Computed values

Crystal, Case, Functional, Remark, Result
H_fcc/Ru(0001) at θ_H = 1, "N atom (in C16H41HfN4, which has no bond to the surface; bonded to 2 C and Hf; one of 3 alike) of reacted Hf(NEt2)4 (turned into C16H41HfN4 (with H from the slab, with no bond to the surface)), adsorbate coverage of 0.63 per nm²", PBEsol ΔSCF on r²SCAN+rVV10 geometries, not checked against measurements; other products may be lower; the hole is probably overscreened in this small cell, "core-level N 1s binding-energy shift (relative to N bonded to 2 C and Hf in gaseous Hf(NEt2)4, after adding the adsorbate-free surface's work function) 0.99 eV"
α-cristobalite SiO2(101) with 4.9 single silanols per nm², "N atom (in C16H41HfN4; bonded to 2 C and Hf; N-C 1.46 Å, N-Hf 2.11 Å) of reacted Hf(NEt2)4 (turned into C16H41HfN4 (with H from the slab, on O)), coverage 0.61 per nm²", PBEsol ΔSCF on r²SCAN+rVV10 geometries, not checked against measurements; other products may be lower, core-level N 1s binding-energy shift relative to N bonded to 2 C and Hf in gaseous Hf(NEt2)4 -0.55 eV